Relaxed structures from a DFT study of a regular O atom (as a self-trapping site) near the interface of amorphous HfO2 on amorphous InGaZn4O7

They can include metastable forms and reference structures, such as a clean host or a free molecule. Learned potentials proposed many of the starting structures, and made any amorphous part.

A periodic cell (Ga11Hf40In11O157Zn44, charge +2), relaxed in r2SCAN:
263
Lattice="11 0 0 0 11 0 0 0 26.5684" pbc="T T T"
O 4.402 8.609 0.127
O 10.944 7.113 0.56
O 2.952 6.472 0.665
In 1.433 2.524 0.857
O 9.703 9.486 0.894
O 6.747 8.95 0.953
Zn 7.337 7.103 1.134
Zn 0.127 10.789 1.052
O 6.173 5.544 1.323
O 1.885 9.985 1.331
Zn 5.916 1.79 1.442
Zn 2.866 8.368 1.449
O 1.272 4.484 1.482
O 5.184 10.979 1.509
In 7.982 10.493 1.621
O 10.835 1.565 2.03
Zn 4.416 6.012 1.984
Zn 3.321 0.068 2.11
Zn 10.152 7.915 2.192
O 7.779 1.441 2.311
O 2.614 1.854 2.468
O 5.377 3.252 2.556
Zn 5.514 9.142 2.551
O 8.878 4.124 2.688
Zn 6.912 4.365 2.718
Ga 9.28 2.358 2.79
O 8.406 7.254 2.791
O 4.216 7.797 2.877
Zn 1.456 5.182 3.227
O 3.446 5.411 3.613
O 0.099 6.517 3.648
O 7.036 9.956 3.594
Zn 0.972 1.842 3.717
In 3.715 3.213 3.74
O 10.248 9.18 3.913
O 3.987 10.569 3.965
In 9.035 5.717 4.132
Zn 5.775 0.248 4.383
O 1.702 3.528 4.437
O 9.947 1.878 4.523
Zn 8.21 8.732 4.522
O 7.071 4.879 4.625
Ga 3.597 7.032 4.629
O 2.181 8.361 4.558
Zn 10.148 10.944 4.734
Ga 0.397 7.963 4.768
O 5.021 2.07 5.018
O 1.273 0.305 5.082
Ga 2.743 10.037 5.15
Zn 6.369 3.356 5.498
O 8.254 7.193 5.678
O 5.05 7.388 5.705
Zn 1.043 4.699 5.918
O 10.042 4.97 5.865
Zn 9.563 3.075 6.115
Zn 6.515 6.143 6.109
O 8.877 10.368 6.093
O 2.389 6.107 6.246
O 6.002 10.857 6.376
Ga 1.181 1.365 6.632
O 0.084 7.936 6.573
O 7.766 2.422 6.729
Zn 5.362 8.99 6.743
Zn 4.673 1.315 6.766
Ga 7.689 0.503 6.929
O 0.463 3.012 6.924
O 5.348 4.516 6.876
O 3.303 9.508 6.866
In 9.461 6.58 7.336
O 2.85 1.145 7.388
Zn 10.209 9.572 7.373
Zn 3.704 5.308 7.483
Zn 1.984 7.673 7.546
O 0.075 0.326 7.686
O 7.618 5.538 7.972
O 6.349 8.354 8.348
In 6.58 3.667 8.428
Ga 2.669 10.475 8.448
O 5.223 2.034 8.504
O 7.702 0.282 8.742
Zn 0.641 3.896 8.721
O 10.689 5.582 8.733
O 3.484 6.914 8.838
O 9.404 8.397 8.751
O 1.45 9.115 8.812
O 2.607 4.163 8.88
Zn 3.312 2.373 9.206
Ga 0.232 0.939 9.428
Zn 4.633 8.37 9.44
Zn 5.756 0.549 9.604
In 6.734 6.477 9.613
O 4.197 10.266 9.583
O 2.039 0.792 9.816
O 10.671 2.61 9.813
In 7.717 9.358 9.796
O 5.344 4.909 10.028
In 10.954 8.952 10.305
Zn 8.276 1.368 10.422
O 7.367 3.131 10.409
In 3.287 5.527 10.444
O 10.106 10.887 10.378
Ga 10.285 5.928 10.468
O 8.431 6.135 10.879
O 6.04 8.018 10.86
O 4.064 2.113 11.048
O 0.551 7.121 11.068
O 6.905 10.997 11.085
Zn 5.576 3.37 11.364
O 8.942 8.88 11.504
In 3.319 10.998 11.503
Zn 8.418 4.281 11.636
O 10.418 4.564 11.725
Zn 10.771 2.638 11.77
O 1.587 9.807 11.922
O 2.292 4.6 12.075
O 3.709 6.9 12.104
Zn 2.061 7.964 12.174
Zn 9.43 10.638 12.243
O 9.085 1.607 12.29
Zn 2.746 2.68 12.403
Zn 8.299 7.396 12.544
Ga 5.165 7.962 12.572
O 4.713 9.767 12.593
Zn 6.404 10.79 12.932
O 1.019 1.838 12.978
Zn 0.568 5.453 13.066
O 5.146 4.023 13.167
O 6.542 7.04 13.422
O 3.681 0.943 13.461
O 8.183 4.115 13.564
Zn 3.494 5.146 13.599
Zn 1.052 10.882 13.686
O 6.537 1.624 13.775
O 1.384 7.125 13.779
Ga 8.271 2.282 13.854
O 9.545 6.673 13.876
O 10.214 9.989 13.885
Zn 6.486 5.098 13.973
Zn 10.737 8.134 14.311
O 7.16 9.596 14.285
O 2.962 3.211 14.387
O 10.941 4.279 14.638
Zn 4.083 10.267 14.573
Hf 4.817 2.256 14.684
O 4.512 8.235 14.719
O 2.189 9.741 14.876
Hf 1.139 2.703 14.991
O 9.314 1.537 15.178
Hf 9.284 5.265 15.332
O 3.117 5.768 15.429
Hf 2.573 7.724 15.414
Hf 8.74 10.34 15.367
Hf 6.516 7.852 15.524
O 0.975 0.868 15.613
O 7.266 5.902 15.613
O 4.761 0.68 15.994
O 5.117 3.769 16.041
O 0.634 7.984 16.146
O 8.473 8.354 16.111
O 8.205 3.77 16.237
O 7.525 0.478 16.534
O 10.228 10.027 16.652
O 1.855 3.318 16.814
Hf 1.305 10.277 16.864
O 5.371 6.562 17.013
O 5.874 9.1 17.011
Hf 3.401 4.649 17.117
O 9.823 6.022 17.123
Hf 8.735 2.07 17.209
O 2.894 8.768 17.187
Hf 6.608 4.725 17.375
Hf 10.091 8.028 17.463
Hf 5.838 0.065 17.654
O 1.949 0.686 18.093
O 10.256 3.505 18.076
Hf 4.466 7.925 18.186
O 10.155 1.03 18.307
O 7.244 2.857 18.321
O 2.969 6.225 18.327
Hf 0.922 2.3 18.522
O 4.892 4.266 18.504
O 0.33 9.376 18.647
O 7.693 5.824 18.758
O 8.752 8.644 18.927
O 7.491 0.265 18.997
O 4.721 9.877 18.968
O 5.091 1.486 19.21
O 2.315 3.788 19.241
Hf 9.578 5.104 19.192
O 0.272 6.815 19.328
Hf 9.353 10.583 19.568
O 5.625 7.402 19.829
Hf 4.184 3.221 20.086
Hf 1.845 5.665 20.089
Hf 7.2 1.974 20.277
Hf 7.655 7.644 20.281
O 8.641 3.625 20.38
Hf 1.067 8.763 20.374
O 0.627 1.98 20.526
O 2.745 7.561 20.636
O 2.394 10.296 20.593
Hf 4.356 10.959 20.564
O 8.97 1.116 20.839
O 10.944 4.654 20.752
O 8.969 6.372 20.974
O 5.901 3.386 21.115
O 10.872 10.332 21.059
O 3.333 1.658 21.196
O 3.592 5.004 21.199
O 8.345 9.506 21.295
O 6.171 0.508 21.428
Hf 10.007 2.728 21.569
Hf 4.69 7.358 21.664
Hf 1.581 0.707 21.854
O 4.72 9.421 21.892
O 10.965 7.97 22.064
O 6.716 7.954 22.153
O 1.407 5.922 22.322
Hf 10.237 5.891 22.48
O 5.782 5.861 22.643
O 7.893 2.528 22.708
Hf 6.626 10.007 22.678
Hf 9.912 9.84 22.861
O 10.836 1.149 22.964
O 1.751 3.243 22.973
Hf 6.529 4.035 22.959
O 1.598 9.727 23.045
Hf 2.967 4.687 23.146
O 10.326 3.924 23.21
O 3.579 7.239 23.366
O 8.296 5.438 23.508
Hf 1.553 7.703 23.463
O 4.629 3.474 23.636
O 8.298 10.86 23.569
O 2.364 0.981 23.81
O 8.857 8.224 23.773
Hf 7.112 7.07 24.103
O 5.741 0.614 24.244
Hf 0.56 2.461 24.494
O 10.978 6.717 24.488
O 6.084 8.889 24.495
Hf 7.743 1.451 24.664
Hf 4.056 1.872 24.844
O 10.766 9.677 24.779
Zn 9.13 4.095 24.864
O 2.467 5.65 24.876
O 7.169 3.538 24.993
O 9.53 2.133 25.129
Hf 1.837 10.418 25.058
O 5.606 6.098 25.259
O 2.161 8.394 25.282
Hf 3.908 7.137 25.485
O 2.422 2.893 25.615
O -0.001 4.092 25.739
Hf 9.851 8.09 25.657
O 3.683 0.029 25.769
O 8.16 7.03 25.933
O 0.789 0.898 26.049
Hf 5.568 10.169 26.055
O 7.314 0.337 26.322
Zn 5.923 4.412 26.277
O 5.167 2.607 26.381
Hf 1.088 5.644 26.411

A periodic cell (Ga11Hf40In11O157Zn44, charge +1, net moment 1 μB), relaxed in r2SCAN:
263
Lattice="11 0 0 0 11 0 0 0 26.5684" pbc="T T T"
O 4.395 8.613 0.127
O 10.943 7.108 0.562
O 2.95 6.48 0.67
In 1.417 2.528 0.855
O 6.752 8.968 0.939
O 9.707 9.482 0.887
Zn 0.118 10.794 1.045
Zn 7.343 7.12 1.135
O 6.167 5.568 1.334
O 1.882 9.995 1.298
Zn 5.932 1.786 1.44
Zn 2.862 8.379 1.449
O 1.276 4.49 1.488
O 5.166 10.998 1.5
In 7.988 10.49 1.618
O 10.825 1.567 2.026
Zn 4.414 6.028 1.99
Zn 3.311 0.077 2.107
Zn 10.158 7.916 2.193
O 7.778 1.436 2.319
O 2.596 1.859 2.47
O 5.354 3.258 2.515
Zn 5.517 9.148 2.53
O 8.871 4.126 2.683
Zn 6.896 4.366 2.714
Ga 9.274 2.364 2.79
O 8.413 7.264 2.796
O 4.208 7.814 2.878
Zn 1.457 5.189 3.232
O 3.445 5.421 3.618
O 7.03 9.959 3.59
Zn 0.966 1.85 3.721
In 3.714 3.216 3.727
O 0.1 6.522 3.652
O 10.252 9.19 3.909
O 3.972 10.59 3.967
In 9.025 5.718 4.131
Zn 5.769 0.249 4.375
O 1.704 3.535 4.44
O 9.947 1.886 4.521
Zn 8.205 8.719 4.496
O 7.063 4.89 4.621
Ga 3.594 7.046 4.626
O 2.175 8.371 4.559
Zn 10.142 10.95 4.736
Ga 0.391 7.969 4.771
O 5.024 2.081 5.008
O 1.265 0.311 5.086
Ga 2.737 10.045 5.154
Zn 6.364 3.372 5.5
O 8.262 7.203 5.678
O 5.044 7.399 5.703
Zn 1.041 4.705 5.919
O 10.041 4.973 5.863
Zn 9.559 3.08 6.116
Zn 6.513 6.158 6.104
O 8.878 10.383 6.099
O 2.384 6.114 6.249
O 5.998 10.864 6.369
Ga 1.179 1.369 6.637
O 0.085 7.946 6.576
O 7.765 2.429 6.727
Zn 5.359 8.999 6.743
Zn 4.671 1.327 6.757
Ga 7.682 0.511 6.93
O 0.46 3.016 6.925
O 5.343 4.517 6.88
O 3.297 9.513 6.868
In 9.459 6.587 7.334
O 2.85 1.149 7.387
Zn 10.201 9.58 7.376
Zn 3.703 5.315 7.481
Zn 1.984 7.681 7.549
O 0.077 0.331 7.693
O 7.622 5.539 7.971
O 6.347 8.358 8.341
In 6.576 3.671 8.426
O 5.229 2.033 8.493
Ga 2.67 10.479 8.455
O 7.699 0.285 8.743
Zn 0.643 3.901 8.722
O 10.688 5.585 8.732
O 3.484 6.918 8.838
O 9.401 8.402 8.751
O 1.45 9.119 8.817
O 2.606 4.167 8.878
Zn 3.316 2.377 9.205
Ga 0.235 0.944 9.435
Zn 4.636 8.373 9.444
Zn 5.747 0.561 9.618
In 6.739 6.476 9.609
O 4.198 10.268 9.583
O 2.041 0.795 9.819
O 10.677 2.616 9.816
In 7.71 9.361 9.797
O 5.345 4.91 10.025
In 10.953 8.958 10.311
Zn 8.272 1.37 10.422
O 7.37 3.136 10.407
In 3.287 5.528 10.444
O 10.103 10.893 10.378
Ga 10.287 5.932 10.468
O 8.434 6.136 10.879
O 6.051 8.014 10.853
O 4.076 2.111 11.032
O 6.905 0.001 11.09
O 0.552 7.124 11.064
Zn 5.575 3.369 11.361
In 3.328 0.001 11.518
O 8.941 8.88 11.499
Zn 8.419 4.283 11.638
O 10.42 4.568 11.727
Zn 10.776 2.643 11.774
O 1.585 9.811 11.917
O 2.291 4.604 12.075
O 3.711 6.902 12.092
Zn 2.069 7.971 12.17
Zn 9.417 10.642 12.241
O 9.087 1.614 12.287
Zn 2.749 2.679 12.399
Zn 8.3 7.399 12.546
Ga 5.167 7.961 12.568
O 4.706 9.751 12.582
Zn 6.377 10.788 12.936
O 1.021 1.841 12.98
Zn 0.575 5.456 13.066
O 5.146 4.02 13.163
O 6.543 7.033 13.414
O 3.713 0.958 13.452
O 8.184 4.117 13.566
Zn 3.492 5.139 13.602
Zn 1.046 10.885 13.688
O 6.543 1.62 13.779
O 1.388 7.131 13.771
Ga 8.272 2.283 13.855
O 9.544 6.68 13.882
O 10.21 9.989 13.875
Zn 6.482 5.093 13.978
Zn 10.745 8.138 14.315
O 7.156 9.592 14.28
O 2.96 3.225 14.404
O 10.942 4.286 14.641
Zn 4.076 10.275 14.591
Hf 4.811 2.244 14.673
O 4.514 8.22 14.722
O 2.181 9.744 14.882
Hf 1.146 2.71 14.993
O 9.311 1.535 15.178
Hf 9.285 5.271 15.338
O 3.116 5.772 15.428
Hf 2.575 7.728 15.411
Hf 8.736 10.337 15.362
Hf 6.502 7.849 15.518
O 0.976 0.877 15.616
O 7.263 5.902 15.613
O 4.762 0.694 16.015
O 5.124 3.777 16.034
O 0.637 7.961 16.149
O 8.46 8.357 16.113
O 8.209 3.773 16.242
O 7.531 0.469 16.543
O 10.235 10.018 16.624
O 1.849 3.321 16.828
Hf 1.3 10.28 16.86
O 5.373 6.555 17.021
O 5.866 9.097 17.009
Hf 3.405 4.641 17.1
O 9.815 6.031 17.13
Hf 8.742 2.067 17.209
O 2.892 8.764 17.192
Hf 6.605 4.717 17.373
Hf 10.079 8.041 17.446
Hf 5.839 0.06 17.655
O 1.941 0.683 18.098
O 10.26 3.515 18.071
Hf 4.462 7.918 18.188
O 10.146 1.034 18.315
O 7.244 2.845 18.322
O 2.971 6.208 18.323
Hf 0.914 2.295 18.525
O 4.889 4.251 18.502
O 0.316 9.383 18.642
O 7.691 5.815 18.767
O 8.753 8.64 18.932
O 7.488 0.255 19.008
O 4.723 9.868 18.971
O 5.09 1.477 19.216
Hf 9.577 5.094 19.192
O 2.312 3.769 19.262
O 0.29 6.825 19.348
Hf 9.357 10.588 19.57
O 5.629 7.397 19.828
Hf 4.183 3.21 20.085
Hf 1.854 5.654 20.086
Hf 7.203 1.961 20.28
Hf 7.66 7.633 20.281
O 8.641 3.61 20.383
Hf 1.061 8.741 20.357
O 0.626 1.972 20.535
O 2.755 7.558 20.621
O 2.394 10.277 20.587
Hf 4.354 10.947 20.566
O 10.946 4.649 20.747
O 8.964 1.097 20.862
O 8.969 6.361 20.986
O 5.904 3.38 21.115
O 10.878 10.32 21.061
O 3.331 1.642 21.203
O 3.606 5.013 21.189
O 8.348 9.491 21.3
O 6.168 0.498 21.434
Hf 10.003 2.714 21.573
Hf 4.691 7.347 21.659
Hf 1.577 0.682 21.846
O 4.719 9.412 21.895
O 10.968 7.965 22.065
O 6.714 7.943 22.152
O 1.413 5.923 22.32
Hf 10.251 5.872 22.48
O 7.89 2.526 22.729
O 5.764 5.853 22.653
Hf 6.625 9.994 22.678
Hf 9.906 9.818 22.854
O 10.846 1.151 22.967
O 1.798 3.263 23.012
Hf 6.533 4.028 22.957
Hf 3.002 4.71 23.148
O 1.613 9.723 23.054
O 10.341 3.918 23.204
O 3.573 7.237 23.365
O 8.277 5.399 23.532
Hf 1.55 7.704 23.463
O 4.641 3.464 23.633
O 8.298 10.837 23.577
O 2.362 0.974 23.808
O 8.862 8.197 23.762
Hf 7.111 7.058 24.097
O 5.742 0.607 24.242
Hf 0.58 2.462 24.485
O 10.982 6.699 24.49
O 6.087 8.88 24.497
Hf 7.755 1.44 24.657
Hf 4.039 1.847 24.794
O 10.762 9.66 24.77
Zn 9.146 4.091 24.869
O 2.484 5.641 24.888
O 7.136 3.51 25.025
O 9.529 2.142 25.125
Hf 1.834 10.409 25.071
O 5.601 6.102 25.258
O 2.148 8.382 25.29
Hf 3.907 7.146 25.488
O 2.463 2.862 25.646
O 0.028 4.078 25.745
Hf 9.848 8.074 25.655
O 3.686 0.025 25.758
O 8.165 7.014 25.925
O 0.781 0.897 26.038
Hf 5.575 10.164 26.064
O 7.312 0.351 26.328
O 5.217 2.624 26.348
Zn 5.926 4.451 26.297
Hf 1.099 5.648 26.415

A periodic cell (Ga11Hf40In11O157Zn44, charge +1, net moment 1 μB), relaxed in HSE06:
263
Lattice="11 0 0 0 11 0 0 0 26.5684" pbc="T T T"
O 4.386 8.632 0.112
O 10.941 7.104 0.554
O 2.95 6.499 0.664
In 1.437 2.531 0.844
O 6.754 8.982 0.915
O 9.713 9.487 0.887
Zn 0.129 10.806 1.042
Zn 7.359 7.136 1.13
O 1.879 10.004 1.331
Zn 6.006 1.75 1.444
O 6.173 5.594 1.351
Zn 2.863 8.393 1.441
O 5.144 0.005 1.477
O 1.305 4.49 1.475
In 7.995 10.482 1.59
O 10.857 1.588 2.016
Zn 4.417 6.066 1.99
Zn 3.306 0.095 2.124
Zn 10.178 7.915 2.194
O 7.835 1.409 2.317
O 2.609 1.883 2.463
O 5.366 3.238 2.462
Zn 5.513 9.172 2.501
O 8.873 4.12 2.69
Zn 6.89 4.366 2.717
Ga 9.306 2.368 2.781
O 8.436 7.256 2.796
O 4.203 7.84 2.879
Zn 1.483 5.189 3.219
O 3.474 5.429 3.618
O 7.035 9.954 3.569
Zn 0.992 1.868 3.724
In 3.748 3.222 3.7
O 0.117 6.516 3.661
O 10.265 9.185 3.92
O 3.971 10.604 3.982
In 9.035 5.707 4.129
Zn 5.773 0.231 4.394
O 1.744 3.547 4.433
Zn 8.216 8.687 4.442
O 9.975 1.893 4.507
O 7.073 4.889 4.616
Ga 3.606 7.055 4.627
O 2.181 8.37 4.584
Zn 10.151 10.954 4.739
Ga 0.398 7.96 4.78
O 5.035 2.107 5.002
O 1.279 0.322 5.093
Ga 2.74 10.048 5.162
Zn 6.38 3.384 5.527
O 8.278 7.195 5.672
O 5.055 7.414 5.696
Zn 1.056 4.698 5.911
O 10.049 4.972 5.856
Zn 9.579 3.076 6.11
Zn 6.519 6.165 6.087
O 8.893 10.423 6.109
O 2.396 6.111 6.254
O 6.008 10.88 6.376
Ga 1.195 1.365 6.649
O 0.082 7.94 6.58
O 7.78 2.437 6.737
Zn 4.677 1.351 6.751
Zn 5.361 9.005 6.76
Ga 7.688 0.527 6.941
O 0.478 3.012 6.925
O 5.363 4.533 6.9
O 3.303 9.524 6.874
In 9.462 6.579 7.327
O 2.863 1.148 7.393
Zn 10.189 9.58 7.366
Zn 3.71 5.322 7.499
Zn 1.993 7.679 7.555
O 0.112 0.315 7.705
O 7.634 5.545 7.996
In 6.577 3.689 8.443
O 6.344 8.364 8.362
O 5.245 2.048 8.493
Ga 2.674 10.479 8.465
O 7.7 0.28 8.748
Zn 0.647 3.905 8.727
O 10.677 5.586 8.735
O 9.392 8.406 8.745
O 1.465 9.113 8.832
O 2.615 4.17 8.902
O 3.491 6.912 8.853
Zn 3.327 2.376 9.21
Ga 0.255 0.935 9.441
Zn 4.636 8.37 9.471
Zn 5.746 0.554 9.603
In 6.748 6.482 9.617
O 4.198 10.268 9.595
O 2.056 0.792 9.82
O 10.702 2.604 9.818
In 7.707 9.364 9.798
O 5.357 4.922 10.037
In 10.936 8.953 10.277
Zn 8.257 1.373 10.431
O 7.367 3.143 10.41
O 10.127 10.884 10.38
In 3.308 5.529 10.456
Ga 10.279 5.939 10.467
O 8.433 6.135 10.883
O 6.067 8.009 10.86
O 4.077 2.107 11.041
O 6.905 0 11.085
O 0.52 7.149 11.064
Zn 5.569 3.368 11.367
In 3.335 0.001 11.527
O 8.931 8.883 11.483
Zn 8.429 4.287 11.638
O 10.428 4.574 11.716
Zn 10.773 2.643 11.775
O 1.602 9.838 11.937
O 3.704 6.946 12.046
O 2.312 4.62 12.087
Zn 2.049 7.984 12.16
Zn 9.43 10.633 12.231
O 9.085 1.614 12.286
Zn 2.754 2.686 12.408
Zn 8.297 7.405 12.544
Ga 5.162 7.966 12.563
O 4.708 9.754 12.588
Zn 6.371 10.795 12.932
O 1.023 1.859 12.988
Zn 0.564 5.46 13.075
O 5.146 4.023 13.175
O 6.532 7.042 13.418
O 3.724 0.961 13.453
O 8.183 4.114 13.565
Zn 3.484 5.114 13.636
Zn 1.045 10.886 13.694
O 6.542 1.624 13.78
Ga 8.266 2.284 13.847
O 1.387 7.139 13.769
O 9.539 6.678 13.888
O 10.199 9.992 13.877
Zn 6.491 5.099 13.976
Zn 10.739 8.139 14.319
O 7.155 9.6 14.284
O 2.96 3.215 14.421
O 10.933 4.286 14.648
Zn 4.067 10.275 14.6
Hf 4.811 2.243 14.679
O 4.503 8.214 14.725
O 2.177 9.749 14.905
Hf 1.139 2.71 14.996
O 9.285 1.538 15.179
Hf 9.277 5.274 15.349
O 3.097 5.773 15.447
Hf 2.564 7.73 15.413
Hf 8.729 10.343 15.367
Hf 6.496 7.856 15.514
O 0.958 0.882 15.617
O 7.26 5.909 15.616
O 4.767 0.697 16.017
O 5.113 3.78 16.043
O 0.627 7.966 16.149
O 8.456 8.363 16.11
O 8.195 3.785 16.249
O 7.531 0.466 16.56
O 10.228 10.018 16.622
O 1.832 3.323 16.83
Hf 1.288 10.279 16.862
O 5.373 6.553 17.023
O 5.858 9.096 17.005
Hf 3.393 4.635 17.115
O 9.808 6.036 17.14
Hf 8.733 2.076 17.208
O 2.882 8.751 17.197
Hf 6.589 4.717 17.372
Hf 10.066 8.049 17.441
Hf 5.836 0.058 17.66
O 1.921 0.688 18.094
O 10.246 3.511 18.061
Hf 4.462 7.918 18.18
O 10.124 1.037 18.317
O 7.231 2.834 18.317
O 2.972 6.203 18.335
Hf 0.899 2.297 18.52
O 4.879 4.24 18.506
O 0.301 9.383 18.635
O 7.678 5.813 18.773
O 8.748 8.634 18.935
O 7.468 0.24 19.02
O 4.718 9.865 18.965
O 5.081 1.469 19.223
Hf 9.553 5.078 19.197
O 2.31 3.764 19.253
O 0.309 6.841 19.369
Hf 9.34 10.586 19.568
O 5.62 7.401 19.83
Hf 4.177 3.204 20.092
Hf 1.854 5.651 20.088
Hf 7.186 1.951 20.278
Hf 7.653 7.621 20.276
Hf 1.045 8.719 20.346
O 8.632 3.596 20.372
O 0.608 1.973 20.53
O 2.741 7.547 20.642
O 2.385 10.259 20.576
Hf 4.343 10.936 20.561
O 10.933 4.647 20.735
O 8.948 1.087 20.86
O 8.963 6.349 20.978
O 5.896 3.368 21.119
O 10.865 10.304 21.054
O 3.313 1.624 21.196
O 3.595 5.001 21.184
O 8.34 9.48 21.301
O 6.148 0.492 21.436
Hf 9.982 2.702 21.575
Hf 4.687 7.345 21.658
Hf 1.547 0.661 21.809
O 4.716 9.404 21.892
O 6.707 7.933 22.147
O 10.957 7.952 22.061
O 1.403 5.91 22.32
Hf 10.247 5.856 22.468
O 7.891 2.526 22.727
O 5.747 5.846 22.663
Hf 6.62 9.988 22.672
Hf 9.889 9.799 22.848
O 10.841 1.154 22.951
Hf 6.533 4.022 22.967
O 1.588 9.709 23.042
O 1.822 3.27 23.064
O 10.346 3.916 23.189
Hf 3.011 4.726 23.151
O 3.558 7.227 23.36
Hf 1.537 7.694 23.448
O 8.259 5.383 23.544
O 4.627 3.46 23.608
O 8.287 10.821 23.582
O 2.339 0.949 23.766
O 8.861 8.186 23.759
Hf 7.11 7.055 24.087
O 5.732 0.614 24.241
Hf 0.566 2.45 24.483
O 10.982 6.691 24.486
O 6.09 8.89 24.485
Hf 7.771 1.458 24.64
Hf 3.987 1.81 24.678
O 10.752 9.649 24.763
Zn 9.168 4.104 24.872
O 2.498 5.639 24.9
O 7.04 3.459 25.026
Hf 1.815 10.398 25.047
O 9.526 2.148 25.117
O 5.595 6.142 25.257
O 2.134 8.38 25.273
Hf 3.896 7.166 25.48
Hf 9.851 8.062 25.647
O 3.672 0.016 25.704
O 2.514 2.809 25.663
O 0.07 4.062 25.747
O 8.173 7.005 25.919
O 0.787 0.892 26.021
Hf 5.565 10.182 26.046
O 7.274 0.406 26.343
O 5.204 2.662 26.311
Zn 5.961 4.522 26.298
Hf 1.11 5.65 26.412
